formula, space group, method, heat of formation [eV per atom]
Ba2BiAcO6, "F-43m, #216", r2SCAN, -2.2
Li7Pb2, "P-3m1, #164", r2SCAN, -0.4
SrFe2O4, "Cc, #9", r2SCAN, -2.1
BiCdO2I, "I4mm, #107", r2SCAN+rVV10, -1.2
NaLiBe2N2, "I4/mcm, #140", HSE06, -0.6
Si3H(NH2)NCl7, "P1, #1", r2SCAN+D4, -1.1
FeTa2S6, "P-3, #147", r2SCAN, -0.8
Li3V2Si2O10, "Cm, #8", r2SCAN+U, -2.7
VRu3C, "Pm-3m, #221", r2SCAN, 0.1
FeTaO4, "P-421m, #113", r2SCAN+U, -2.6
CsAgO2, "Cmcm, #63", r2SCAN, -0.7
SrCu2GeSe4, "Ama2, #40", r2SCAN, -0.8
half-Heusler TaRhSn, -, r2SCAN+rVV10, -0.5
LaAlTeO6, P-31c, r2SCAN+rVV10, -2.6
NaCaSbTe3, Cm, r2SCAN+rVV10, -1.0
LiZn2BO4, "I-42m, #121", r2SCAN, -2.1